{"compound": "orthorhombic La2Rh2Au", "space_group": "Cmmm, No. 65", "method": "MGGAC", "density of states within about 0.2 eV of the Fermi level [states/eV per atom]": 0.655}
{"compound": "L21 MnCo2Sn", "method": "PBEsol+DMFT", "largest lasting moment of a d shell in the paramagnet [μB]": 3.560, "largest instantaneous moment of a d shell [μB]": 3.709}
{"compound": "monoclinic Y6GaTe5", "space_group": "C2/m, No. 12", "system": "(0 1 0) surface plane, film thickness 19.2 Å", "method": "LDA", "work function [eV]": 3.32}
{"compound": "Ga7N3Sb2As2", "space_group": "P1", "method": "HSE06", "energy of mixing from Ga7N3As4 and Ga7N3Sb4 in the R3 structure [meV/atom]": 19.00}
{"compound": "trigonal Cd4Zn2S5Se", "space_group": "P3m1, No. 156", "system": "neutral point defect V_Cd (site 2 of 4), supercell of 36 atoms", "method": "LDA", "calculated widest gap near the Fermi level [eV]": 0.650, "calculated gap between filled and empty levels [eV]": 0.000}
{"compound": "Ta2PtAl3", "space_group": "P63/mmc", "system": "(10-10) surface, 13.4 Å film", "method": "r2SCAN", "density of states within about 0.2 eV of the Fermi level [states/eV per atom]": 0.452}
{"compound": "β-NaFeO2-type magnesium silicon nitride", "system": "point defect Mn_Mg, on 1 of 8 sublattice sites", "method": "TPSS", "net spin moment of the cell [μB]": 5, "largest spin moment on one atom [μB]": 4.223}
{"compound": "monoclinic BaRuO4F", "space_group": "C2/m, No. 12", "system": "point defect Os_Ru, on 1 of 4 sublattice sites", "method": "HSE06", "net spin moment of the cell [μB]": 4, "largest spin moment on one atom [μB]": 0.446}
{"compound": "trigonal IrCo4Ag3", "space_group": "P3m1, No. 156", "system": "(11-20) surface plane, film thickness 4.0 Å", "method": "r2SCAN", "work function [eV]": 4.33}
{"compound": "In3Ga3SeTe5", "space_group": "Cm", "method": "LDA", "hole mass (harmonic mean over directions) [m_e]": 0.323}
{"compound": "NbRuFePt", "space_group": "Pmmm", "system": "neutral Ru-on-Nb antisite, 32-atom cell, from the pure elements", "method": "r²SCAN+rVV10", "remark": "doubtful: it includes the strain energy of another functional's geometry", "formation energy [eV]": 2.18}
{"compound": "Au3CuGa2", "space_group": "Pmmn", "system": "(001) surface, 10.8 Å film", "method": "AM05", "remark": "doubtful: it includes the strain energy of another functional's geometry", "surface energy [J/m²]": 1.28}
{"compound": "monoclinic Fe3PtNi8", "space_group": "P2/m, No. 10", "system": "neutral point defect V_Ni (site 5 of 5), 24-atom cell, chemical potentials of the pure elements", "method": "WC", "remark": "doubtful: it includes the strain energy of another functional's geometry", "formation energy [eV]": 2.10}
{"compound": "Hf2PtS3Se3", "system": "point defect Bi_Se (site 1 of 3) in a sheet, on 1 of 9 sublattice sites", "method": "MS1", "remark": "doubtful", "net spin moment of the cell [μB]": 0.333, "largest spin moment on one atom [μB]": 0.080}
{"compound": "tetragonal Ru4FeAl5", "space_group": "P4/mmm, No. 123", "system": "neutral point defect Al_Ru (8-fold site), supercell of 40 atoms", "method": "r2SCAN", "spin polarisation near the Fermi level [%]": -14.23, "largest spin moment on one atom [μB]": 2.928}
{"compound": "V5Cr", "space_group": "Cmmm", "system": "Mn substituting for V (site 2 of 3), 10% Mn", "method": "HSE06", "density of states within about 0.4 eV of the Fermi level [states/eV per atom]": 0.720}
{"compound": "V4CuNi3", "space_group": "Fmm2", "method": "r2SCAN", "density [g/cm³]": 7.795, "mean distance to the nearest neighbour [Å]": 2.470, "lattice constant a [Å]": 4.949, "lattice constant b [Å]": 8.351, "lattice constant c [Å]": 9.141, "mean distance from Ni to its 12 nearest neighbours [Å]": 2.551}
{"compound": "orthorhombic In3As2Sb", "space_group": "Cmc2_1, No. 36", "method": "r2SCAN", "lattice constant a [Å]": 4.418, "lattice constant b [Å]": 22.92, "lattice constant c [Å]": 7.263}
{"compound": "SnCo3Ge2", "space_group": "P6/mmm", "method": "optB86b-vdW", "density of states within about 0.4 eV of the Fermi level [states/eV per atom]": 0.556}
{"compound": "K2SiH6", "space_group": "P-3m1", "system": "(11-20) surface, 10.6 Å film", "method": "r²SCAN+D4", "ionization energy [eV]": 3.98}
{"compound": "CdSe", "space_group": "P42/mnm", "system": "(100) surface, 11.1 Å film", "method": "Stillinger-Weber (force field)", "surface energy [J/m²]": 0.49}
{"compound": "orthorhombic Zn3Ga2Ge3N8", "space_group": "Cmm2, No. 35", "method": "r2SCAN", "lattice constant a [Å]": 6.379, "lattice constant b [Å]": 6.383, "lattice constant c [Å]": 9.085}
{"compound": "In6P2As3Sb", "space_group": "P2/m", "system": "(110) surface, 6.9 Å film", "method": "PET-MAD-S 1.6 (machine-learned potential)", "surface energy [J/m²]": 0.37}
{"compound": "monoclinic Li3Ba2NbN4", "space_group": "C2/c, No. 15", "system": "neutral point defect V_Nb, supercell of 60 atoms", "method": "r2SCAN", "remark": "doubtful: a label or description may not fit the structure that was computed", "net spin moment of the cell [μB]": 5, "largest spin moment on one atom [μB]": 0.937}